DFT results

LAK gives Pd4AsP3Br4 [P1] (remark: doubtful: it includes the strain energy of another functional's geometry) an energy of mixing from PdPBr and PdAsBr in the P212121 structure of -5.866 meV/atom.